Calculated properties

NdAg2Ge2 in I4/mmm; r2SCAN; hyperbolic bandwidth 0.00 eV; average interband contribution to Im(ε) in the 800–2500 nm range 31
SrLa3Ru in Cmmm; r2SCAN; hyperbolic bandwidth 0.00 eV; average interband contribution to Im(ε) in the 800–2500 nm range 32
Mg5RhPd4 in P4/mmm; r2SCAN; hyperbolic bandwidth 0.00 eV; average interband contribution to Im(ε) in the 800–2500 nm range 30
Au3In2Si in Cmcm; r2SCAN; hyperbolic bandwidth 0.00 eV; average interband contribution to Im(ε) in the 800–2500 nm range 57
Ba2CuTe2F2 in P-4m2; r2SCAN+rVV10; hyperbolic bandwidth 0.61 eV; average interband contribution to Im(ε) in the 800–2500 nm range 0.59
La2NiPt3Al4 in P-4m2; r2SCAN; hyperbolic bandwidth 0.00 eV; average interband contribution to Im(ε) in the 800–2500 nm range 36
WMo2PtN in P4/mmm; r2SCAN; hyperbolic bandwidth 0.00 eV; average interband contribution to Im(ε) in the 800–2500 nm range 53
HfTaMo14 in Cmmm; r2SCAN; hyperbolic bandwidth 0.00 eV; average interband contribution to Im(ε) in the 800–2500 nm range 36